With r2SCAN+rVV10, we obtain for the reaction Al(C2H5)2* + F* + C2H6(g) → Al(C2H5)3* + HF(g) at a top Al atom (originally bonded to 5 F) on amorphous AlF3 (1.39 nm² cell) (remark: not checked against measurements; a state may be metastable; one site of one small amorphous model) a ΔE of ligand uptake of 3.20 eV.
With ωB97M-V//r2SCAN+rVV10, we obtain for the reaction Zn* + F* + C2H6(g) → Zn(C2H5)* + HF(g) at a top Zn atom (originally bonded to 4 F and 1 O) on fluorinated (10-10) facet of wurtzite-phase ZnO carrying 11.9 F per square nanometre (1.34 nm² cell) (remark: not checked against measurements; the surface is metastable, as it has a lower form) a ΔE of ligand uptake of 1.62 eV.